Q: What does DFT (r2SCAN) give for triclinic LiYMo2O8 (#2)?
A: The average net Bader charge per Li atom is 0.92 e, the average net Bader charge per Y atom is 2.32 e, the average net Bader charge per Mo atom is 2.76 e and the average net Bader charge per O atom is -1.10 e.

Q: What does DFT (r2SCAN) give for rhombohedral Y3MnRh8 (#160)?
A: The average net Bader charge per Y atom is 1.69 e, the average net Bader charge per Mn atom is 0.78 e and the average net Bader charge per Rh atom is -0.73 e.

Task: estimate the DFT (r2SCAN) result for hexagonal Y5NiPb3 (#193).
Answer: average net Bader charge per Y atom 1.54 e, average net Bader charge per Ni atom -1.66 e and average net Bader charge per Pb atom -2.00 e

Task: estimate the DFT (r2SCAN) result for Ag3RhF6 (Fmmm).
Answer: average net Bader charge per Ag atom 0.80 e, average net Bader charge per Rh atom 1.65 e and average net Bader charge per F atom -0.67 e

Task: estimate the DFT (r2SCAN) result for L21 CuAuZn2.
Answer: average net Bader charge per Cu atom 0.02 e, average net Bader charge per Au atom -0.90 e and average net Bader charge per Zn atom 0.44 e

Task: estimate the r²SCAN+rVV10 result for monoclinic Ho2Sb5 (#11).
Answer: average net Bader charge per Ho atom 1.58 e and average net Bader charge per Sb atom -0.63 e

Q: What does DFT (r2SCAN) give for hexagonal NiCu3 (#187)?
A: The average net Bader charge per Ni atom is -0.06 e and the average net Bader charge per Cu atom is 0.02 e.

Task: estimate the DFT (r2SCAN) result for YMg2 (Fd-3m).
Answer: average net Bader charge per Y atom 1.15 e

Task: estimate the DFT (r2SCAN) result for rhombohedral Ba3La3Ti4NbO18 (#160).
Answer: average net Bader charge per Ba atom 1.57 e, average net Bader charge per La atom 2.20 e, average net Bader charge per Ti atom 2.31 e, average net Bader charge per Nb atom 2.78 e and average net Bader charge per O atom -1.30 e

Q: What does DFT (r2SCAN) give for tetragonal LaCoRhSn2 (#129)?
A: The average net Bader charge per La atom is 1.55 e, the average net Bader charge per Co atom is -0.56 e, the average net Bader charge per Rh atom is -0.80 e and the average net Bader charge per Sn atom is -0.10 e.

Task: estimate the DFT (r2SCAN) result for rhombohedral Zn7Al6 (#166).
Answer: average net Bader charge per Zn atom -0.37 e and average net Bader charge per Al atom 0.44 e

Task: estimate the r²SCAN+rVV10 result for Na2Ag2ThSe4 (C2/m).
Answer: average net Bader charge per Na atom 0.87 e, average net Bader charge per Ag atom 0.18 e, average net Bader charge per Th atom 2.19 e and average net Bader charge per Se atom -1.07 e